DFT results

compound & case & functional & remark & result \\
\hline
a shorted capacitor of polar (Pca21) Hf0.5Zr0.5O2 (001) between RuAl(110) electrodes & 8 cation planes thick, ordered alloy, CsCl-type RuAl strained to fit the film, abrupt single-domain model, polarization counted from cubic fluorite, with 1/2 N added for each outermost cation at its top interface, polarized away from the top interface & r2SCAN+rVV10 & the same calculation in HSE06 missed its lab check & Φn (P pointing away from the interface) 1.76 eV; conduction-band offset from the electrode Fermi level (P toward the interface) 1.68 eV; hole injection barrier at the electrode from which the polarization points away 2.86 eV; hole Schottky barrier height with polarization pointing toward the interface 2.93 eV \\
C_O-H complex near the a-SiO2/a-InGaZnO4 interface & 6.7 Å into the amorphous InGaZnO4 from interface 2 & HSE & one site in one model; includes a wider rearrangement of the stack; an unsure charge correction; the passivant doesn't stay bonded at the defect; not checked against measurements & E_bind of H (isolated-atom reference, positive = stable against loss of the atom), same charge +5 with and without the atom 4.54 eV \\
bare cubic TaN(100), distorted & Ta atom (bonded to 5 Cl, and to N and 2 Ta of the surface) of intact adsorbed TaCl5, coverage 0.65 per nm² & r2SCAN ΔSCF on r2SCAN+rVV10 geometries & not checked against measurements; the thin slab distorts; the surface is metastable, as it has a lower form; the slab is probably too thin, so it may be 0.4 eV off; less sure for a transition metal in a compound & Ta 4f7/2 BE shift from Ta with 5 bonded Cl neighbors in TaCl5 vapor (WF of the adsorbate-free surface added) -6.80 eV; tantalum 4f7/2 chemical shift (initial-state part, relative to tantalum bonded to 5 Cl in TaCl5 vapour, after adding the work function of the surface without adsorbates) -3.52 eV; final-state (FS) term of the Ta 4f7/2 CLS (ref. Ta bound to 5 Cl in TaCl5 gas, adsorbate-free surface WF added) -3.28 eV \\
In-Ga-Zn oxide (amorphous, 2:3:1 metal atomic ratio) & O atom (bonded to 1 In and 2 Ga at 1.85 to 2.22 Å), defect-free, quenched sample 6 & r²SCAN & such values missed their lab check; a learned potential made the glass & NQCC C_Q for ¹⁷O -4.85 MHz; electric field gradient asymmetry parameter 0.69 \\
rhombohedral barium metatitanate & Y on the Ti site & r²SCAN & - & Bader charge of the Y atom in charge state +1 2.19 e; Bader charge of the Y atom in charge state -1 2.17 e \\
the transition state of the gas-phase silylation Sc(N(CH3)2)3 + Si2H6 → Sc(N(CH3)2)2(SiH3) + SiH3N(CH3)2 & singlet path, step 2 of 2 & ωB97X-D3(BJ) & - & scandium–nitrogen distance for the bond that the reaction cleaves 2.19 Å; MBO of the Sc–N bond that breaks in the reaction 0.41; length of the Si-Si bond cleaved in the reaction 2.49 Å; Mayer bond order of the Si-Si bond cleaved in the reaction 0.70; r(Sc–Si) for the bond made in the reaction 2.71 Å; Mayer bond index of the Sc-Si bond that the reaction creates 0.43 \\
Si3N4 on the polar faces of Al0.25Ga0.75N & Ga atom (bonded to 4 N at 1.84 to 1.97 Å; 1.8 Å from the defect's centre; 1.5 Å into the Al0.25Ga0.75N from the interface at the N face (000-1) of Al0.25Ga0.75N) at an N dangling bond (backed by three Ga) (charge -1; 1.0 Å into the Al0.25Ga0.75N from the interface at the N face (000-1) of Al0.25Ga0.75N) in a stack & HSE & one small model of the interface & ground-state intrinsic atomic orbital charge q_IAO of Ga 0.88 e \\
beta-gallium sesquioxide & O monovacancy adjacent to Ti on the Ga site, on the Ga site with 6 O neighbours at a mean 2.00 Å and the O site with 3 Ga neighbours at a mean 1.87 Å, net spin 1 μB at charge +2 and 0 μB at charge +1, in a metastable form at charge +2 & DD-r2SCAN & one charge is never the lowest (negative U); the pair isn't bound at some charges; the host also self-traps holes; such values missed their lab check & Eem^vert (h⁺ capture, initial q = +1) 1.06 eV; vertical absorption energy for exciting a valence band electron to the defect at charge +2 3.94 eV \\
substitutional N on the O site near the amorphous Al2O3/bixbyite In2O3(001) interface & 7.2 Å into the bixbyite In2O3 from interface 1 & TASK & one site in one model; shallow levels aren't counted; the defect moves or rebonds away from this site & stable charge state with the Fermi level at the valence band maximum of bixbyite In2O3 4 e \\
N2O* dissociation to NO* + N* on N(CH3)2/Mo(110) with 4.5 N(CH3)2 species/nm² & 1.12 nm² cell & rev-vdW-DF2 & this method missed its lab check on clean surfaces' barriers; an adsorbed state may be short-lived; it may split as it lands; the layer rearranges into a higher form than its reference, and a lower one may exist; no saddle, as the path falls straight to the products & Ea along the proposed path (from the adsorbed reactant) 0.24 eV \\
a-SiOₓ with x = 1.5 and one extra Y atom & Fermi level at mid-gap & r²SCAN & not checked against measurements; the glass is a bond-switching model & thermodynamically stable charge state 1 e \\
aluminum(III) oxide & Al primary knock-on atom (PKA), corundum structure, bonded to 6 O, 190-atom cell at 0 K, kicked along [1 -0.1 -0.9 0.02], 42° from pointing at a bonded neighbour, on a line that passes 0.5 Å from the Al atom 2.8 Å ahead, one trajectory after a recoil of 88.7 eV & r2SCAN molecular dynamics & there may be one vacancy fewer & final N_vac(Al) 2; final N_vac(O) 0.00 \\